Computed values

reaction Ru(Me-amd)(CO)* → Ru(CO)* + Me-amd* on Ru(10-15), Me-amd: N,N'-dimethylacetamidinate by r²SCAN+rVV10//rev-vdW-DF2 (remark: this method puts whole depositions too far uphill) → reaction energy with each species adsorbed separately -0.31 eV
Mo(110) with 5.4 Cl per nm² on its terrace, etch step *MoO2Cl + *Cl → MoO2Cl2(g) (the Mo is an adatom, and takes Cl from the terrace), 1.12 nm² cell by rev-vdW-DF2//r²SCAN+rVV10 (remark: not checked against measurements; the initial surface has a lower form) → ΔE$_{rxn}$ (to separated products) 4.16 eV, reaction energy excluding product desorption -0.25 eV
decomposition of surface-bound HCOOH to surface-bound COOH and H on Rh(111) with 6.0 coadsorbed Cl atoms per nm², surface cell area 1.01 nm² by r²SCAN+rVV10//rev-vdW-DF2 (remark: not checked against measurements; the slab's lower magnetic state isn't used) → reaction energy with each species adsorbed separately -0.35 eV
amorphous SiO2 with 4.1 OH per nm², reaction [C4H7O2]* + HfCp(NMe2)3 → NMe2* + [C4H7O2]Hf(C5H5)(NMe2)2 (HfCp(NMe2)3 = (cyclopentadienyl)tris(dimethylamido)hafnium) at a full inhibitor layer of butanoic acid (bound by nPrCOOH + OH* → C4H7O2* + H2O; 3.4 per nm²), less one molecule per cell,, 1.45 nm² cell by optB88-vdW//r²SCAN+rVV10 (remark: not checked against measurements; one patch of a glass that a learned potential made; the by-product is still bonded; the slab has a lower form) → reaction energy from separated reactants to an intermediate with the byproduct still bound -0.08 eV
bare Cu(111), reaction Hf(OtBu)4 → Hf(OtBu)3* + OtBu* (Hf(OtBu)4 = tetrakis(tert-butoxo)hafnium), 1.48 nm² cell by r²SCAN+rVV10 (remark: not checked against measurements) → ΔE$_{rxn}$ (separated reactants → adsorbed products, surface annealed) -1.97 eV
HfO$_{2}$ glass, reaction Hf-O + H2O → Hf-OH + H-O of one molecule with one Hf-O bond, one representative bond, d(Hf–O) = 2.48 Å, forming ∠Hf–O–Hf = 96° and 138°, attacked Hf bound to 7 O, leaving O to 3 Hf by rev-vdW-DF2 on r²SCAN+rVV10 geometries (remark: the same calculation in r2SCAN+rVV10 missed its lab check on reaction energies; a learned potential made the glass; other bonds change too; the search is unsure in glasses with a metal; includes a lasting rearrangement of the glass; the search may have missed a lower form) → energy change on reaction, starting from the free gas and the gas-free glass (negative when favoured) 0.10 eV
the reaction CHCCHCHC* → CCHCHC* + CH* on Ir(111) by RPBE//rev-vdW-DF2 (remark: not checked against measurements) → reaction energy with each species adsorbed separately -0.27 eV